As3 In5 P1 Sb1 (Imm2, no. 44) / HSEsol (remark: doubtful: the gap is so narrow that the bands may be inverted) / hole mass (harmonic mean over directions) 0.045 m_e
Hf4 Rh1 Zr1 (P4/mmm, no. 123), (110) face, 4.5 Å film / r2SCAN / mean distance to the nearest neighbour 2.777 Å / distance between the film's outermost nuclei 2.163 Å / shortest distance between two atoms 2.609 Å